When a (100)-oriented tetragonal Al$_{3}$NAs$_{2}$ surface (No. 119) (9.4 Å film) is calculated with HSE06@PBE, the conduction band minimum below the vacuum level is 3.96 eV. When the (100) surface of SrHfO3 (Pnma) (11.6 Å film) is calculated with r2SCANh, the conduction band minimum below the vacuum level is 1.60 eV. When the (100) face of orthorhombic lithium tantalate (LiTaO$_{3}$) (No. 63) (6.6 Å film) is calculated with DFT-PBEsol, the conduction band minimum below the vacuum level is 3.61 eV. We ran vdW-DF2 on a (010)-oriented monoclinic Al$_{5}$GaSb$_{6}$ surface (No. 8) (6.6 Å film) and found that its conduction band minimum below the vacuum level is 4.54 eV. We ran DFT-PBEsol on a (110)-oriented tetragonal Sc$_{3}$In$_{2}$N$_{5}$ surface (No. 139) (9.2 Å film) and found that its conduction band minimum below the vacuum level is 3.47 eV. When a (010)-oriented monoclinic B$_{4}$N$_{3}$P surface (No. 8) (4.1 Å film) is calculated with DFT (LDA), the conduction band minimum below the vacuum level is 4.86 eV. When the (10-10) surface of SnC (P63mc) (12.3 Å film, hydrogen-capped) is calculated with vdW-DF-C09, the conduction band minimum below the vacuum level is 2.70 eV. We ran DFT-PBE on the (10-10) surface of alpha-AlF3 (R-3c) (5.7 Å film) and found that its conduction band minimum below the vacuum level is 3.98 eV.